Simulation summary

Within r²SCAN+rVV10, a free-standing (100) slab of nonpolar orthorhombic (Pbcn) HfO2 with 2 cation layers (bare slab, Miller indices for a 4.9 × 5.7 × 5.2 Å cell) (remark: not checked against measurements; the film left that phase as it relaxed, and what it became depends on the search) is found to have a surface excess energy per unit area relative to the parent crystal, averaged over both sides of 1.620 J/m², a ΔE vs. bulk monoclinic (P21/c) of 1622.1 meV per cation and a magnitude of the vacuum potential step across the slab of 0.00 eV.